First-principles data

crystal	space group	case	functional	remark	result
monoclinic W₃Si₅C₈	Cm, no. 8	-	GGA-PBEsol	-	density of electronic states g(E) within roughly 0.4 eV on either side of the Fermi level 0.237 states/eV per atom
tetragonal SrAuP	I4̄m2, no. 119	point defect P_Au⁰, cell size N_atoms = 30	SOGGA	-	density of electronic states g(E) within roughly 0.4 eV on either side of the Fermi level 0.284 states/eV per atom
Y8Sb3PTe4	R-3m	neutral Te vacancy (site 1 of 2), 32-atom cell	r2SCAN+D3(BJ)+SOC	-	density of electronic states g(E) within roughly 0.4 eV on either side of the Fermi level 0.456 states/eV per atom
V2CGe	R3m	neutral V vacancy (site 1 of 2), 28-atom cell	GGA-PBEsol	-	density of electronic states g(E) within roughly 0.4 eV on either side of the Fermi level 0.576 states/eV per atom
orthorhombic TiRh₅	Cmmm, no. 65	-	r²SCAN	-	density of electronic states g(E) within roughly 0.4 eV on either side of the Fermi level 0.980 states/eV per atom
hexagonal ScHfN₂	P6₃/mmc, no. 194	point defect Bᵢ⁰, cell size N_atoms = 32	r2SCAN+SOC	-	density of electronic states g(E) within roughly 0.4 eV on either side of the Fermi level 0.223 states/eV per atom
cubic Y₄Si₃	I4̄3d, no. 220	point defect V_Y⁰, cell size N_atoms = 28	GGA-PBEsol	-	density of electronic states g(E) within roughly 0.4 eV on either side of the Fermi level 0.577 states/eV per atom
tetragonal Ca₂Ir₃AuGe₄	P4̄m2, no. 115	point defect Au_Ge⁰ (site 2 of 3), cell size N_atoms = 30	r2SCAN+SOC	doubtful: the average over energy may be far from the value at the Fermi level itself, and can even change the other way	density of electronic states g(E) within roughly 0.4 eV on either side of the Fermi level 0.536 states/eV per atom
BaLaTe2	P4/mmm	neutral La vacancy, 32-atom cell	r²SCAN	doubtful	density of electronic states g(E) within roughly 0.4 eV on either side of the Fermi level 0.397 states/eV per atom
Cr3Si-type Nb₃Si	-	point defect Cd_Nb, 1 out of 24	r²SCAN	-	density of electronic states g(E) within roughly 0.4 eV on either side of the Fermi level 0.810 states/eV per atom
orthorhombic TaW₃N₄	Pmm2, no. 25	point defect Sb_W (site 2 of 3), 1 out of 12	HSEsol	-	density of electronic states g(E) within roughly 0.4 eV on either side of the Fermi level 0.240 states/eV per atom
TiMo2Al2	P4/mbm	neutral Al vacancy, 30-atom cell	r2SCAN-L	-	density of electronic states g(E) within roughly 0.4 eV on either side of the Fermi level 0.476 states/eV per atom
orthorhombic Ag₃SiTe₄	Pmn2₁, no. 31	point defect V_Ag⁰ (site 1 of 2), cell size N_atoms = 32	GGA-PBEsol	-	density of electronic states g(E) within roughly 0.4 eV on either side of the Fermi level 0.570 states/eV per atom
orthorhombic Hf₃AlN	Cmcm, no. 63	point defect Co_Al, 1 out of 6	GGA-PBEsol	-	density of electronic states g(E) within roughly 0.4 eV on either side of the Fermi level 0.568 states/eV per atom
cubic ordered In₀.₇₅Ga₀.₂₅Bi	P4̄3m, no. 215	-	AM05	-	density of electronic states g(E) within roughly 0.4 eV on either side of the Fermi level 0.465 states/eV per atom
tetragonal CoPt₆Sn	P4/mmm, no. 123	point defect Co_Sn⁰, cell size N_atoms = 32	r²SCAN	-	density of electronic states g(E) within roughly 0.4 eV on either side of the Fermi level 0.758 states/eV per atom; DOS spin polarization near EF -3.16 %; largest on-site spin moment 2.413 μB
monoclinic KV₂Br₂Cl₄	C2, no. 5	-	r²SCAN	-	density of electronic states g(E) within roughly 0.4 eV on either side of the Fermi level 0.443 states/eV per atom; DOS spin polarization near EF 100 %; largest on-site spin moment 2.318 μB; mixing energy relative to KV₂Cl₆ and KV₂Br₆ in the P3̄1m structure -6.764 meV per atom
tetragonal ditungsten boride	I4/mcm, no. 140	point defect Hf_W, 1 out of 16	MVS	-	density of electronic states g(E) within roughly 0.4 eV on either side of the Fermi level 0.440 states/eV per atom
cubic VCr₂Mn	F4̄3m, no. 216	point defect v_Mn⁰, cell size N_atoms = 32	r²SCAN	doubtful	density of electronic states g(E) within roughly 0.4 eV on either side of the Fermi level 0.486 states/eV per atom; DOS spin polarization near EF 20.18 %; total spin moment ms of the cell 3.251 μB; largest on-site spin moment 3.053 μB
NaCl-type scandium monoselenide	-	point defect Bi_Sc, 1 out of 16	HSE	-	density of electronic states g(E) within roughly 0.4 eV on either side of the Fermi level 0.544 states/eV per atom
monoclinic Hf₂Zr₂S₅O	Cm, no. 8	-	MS-PBEl	-	density of electronic states g(E) within roughly 0.4 eV on either side of the Fermi level 0.371 states/eV per atom
tetragonal HfNi₂Si₂	I4/mmm, no. 139	point defect Sb_Ni, 1 out of 10	LDA	-	density of electronic states g(E) within roughly 0.4 eV on either side of the Fermi level 0.391 states/eV per atom
tetragonal CrPd₂Au	P4/mmm, no. 123	-	HISS	doubtful: the run may have ended in a false, metastable or unconverged electronic or spin state	density of electronic states g(E) within roughly 0.4 eV on either side of the Fermi level 0.451 states/eV per atom; DOS spin polarization near EF 46.60 %; largest on-site spin moment 4.078 μB
Fe2Pt5Ni3	P4/mmm	-	r2SCAN+SOC	-	density of electronic states g(E) within roughly 0.4 eV on either side of the Fermi level 0.946 states/eV per atom; largest on-site spin moment 3.261 μB; maximum on-site orbital magnetic moment (absolute value) 0.079 μB
Ba2SrZn2Ga2	R-3m	neutral Ba-on-Sr antisite, 28-atom cell	r²SCAN	-	density of electronic states g(E) within roughly 0.4 eV on either side of the Fermi level 0.796 states/eV per atom
Ag13In3	Amm2	-	OFR2	doubtful	density of electronic states g(E) within roughly 0.4 eV on either side of the Fermi level 0.265 states/eV per atom
monoclinic La₂NiAg	P2₁/m, no. 11	point defect Ag_La⁰ (next to 3 Ag and 4 Ni), cell size N_atoms = 32	HSE	-	density of electronic states g(E) within roughly 0.4 eV on either side of the Fermi level 0.675 states/eV per atom
Ti3VCo4	P4/mmm	Mg substituting for Ti (14-fold site), 1 in 12	r²SCAN	-	density of electronic states g(E) within roughly 0.4 eV on either side of the Fermi level 0.598 states/eV per atom; DOS spin polarization near EF 69.49 %; largest on-site spin moment 1.389 μB
Zr5CN4	Immm	neutral Zr vacancy (site 1 of 3), 30-atom cell	r²SCAN	-	density of electronic states g(E) within roughly 0.4 eV on either side of the Fermi level 0.241 states/eV per atom
PdIn	Pm-3m	-	HSE	-	density of electronic states g(E) within roughly 0.4 eV on either side of the Fermi level 0.291 states/eV per atom
orthorhombic PtAg	Pmmn, no. 59	-	OFR2	-	density of electronic states g(E) within roughly 0.4 eV on either side of the Fermi level 0.457 states/eV per atom
Ti3Au2In	P4/mmm	neutral In interstitial, 24-atom cell	GGA-PBEsol	-	density of electronic states g(E) within roughly 0.4 eV on either side of the Fermi level 1.051 states/eV per atom; DOS spin polarization near EF 1.28 %; largest on-site spin moment 0.544 μB